DFT results

Task: estimate the DFT-PBEsol result for Nb diffusion along the Σ5 (210)[001] symmetric tilt grain boundary in fcc Rh (remark: the same calculation in r2SCAN missed its lab check).
Answer: energy of the substitutional Nb above the most stable state of Nb there 0.00 eV, energy of the pair of substitutional Nb and a vacancy on Rh sites above the most stable state of Nb there 0.90 eV and energy of the Nb interstitial or interstitialcy above the most stable state of Nb there 1.15 eV

Q: What does LAK on r²SCAN geometries give for an O atom (bonded to 2 In and 1 Ga; 2.86 Å from the defect) at interstitial H (charge -1; as H on metal; nearest metals Ga at 1.6 Å, In at 2.1 Å, Ga at 3.0 Å, Ga at 3.1 Å and Ga at 3.4 Å) in amorphous indium gallium oxide with an atomic In:Ga ratio of 2:1 (remark: such values missed their lab check; a learned potential made the glass; usually not the lowest form at this charge)?
A: The quadrupole coupling C_Q of ¹⁷O is 4.94 MHz.

Q: What does r²SCAN+rVV10 give for wurtzite AlN with 12.5% Sr and 12.5% Hf on the cation sublattice (fully relaxed Al₃₆Sr₆Hf₆N₄₈ supercell, one special quasi-random structure) (remark: this method missed its lab check)?
A: The optical permittivity perpendicular to c is 4.93 and the optical permittivity along c is 5.09.

Q: What does RPBE//r²SCAN+rVV10 give for the reaction O(surface) + F2(g) → 2 F(surface) + 1/2 O2(g) on SrO-terminated tetragonal SrTiO₃(001), initially bare, with 7.4 O per nm² each replaced by 2 F (surface area of 1.21 nm² per cell) (remark: not checked against measurements; a rebuilt layer, which a real surface needn't reach)?
A: The mean reaction energy (from zero up to this coverage) is -5.34 eV.